DFT results

compound; symmetry; system; method; remark; result
CdAl4Sb4Se; Cm; -; r²SCAN; -; electron effective mass 0.15 m_e
Ag5Se2S; Imm2; (100) surface, 8.8 Å film; GGA-PBEsol; doubtful: the cells may differ in a second way, such as a distortion that only some of them made, so their differences needn't come from the stated change; γ_surf 0.26 J/m²
RbTlCdSe2; C2/m; P substituting for Se (3-fold site), 1 in 12; GGA-PBEsol; -; "net μ_spin per cell 1 μB; largest local magnetic moment (spin contribution) 0.290 μB"
Al5Co4Cu; P4/mmm; Sn at the Al position (SnAl) (site 1 of 3), dopant: Sn, 4%; WC; -; density of states within about 0.4 eV of the Fermi energy 0.480 states/eV per atom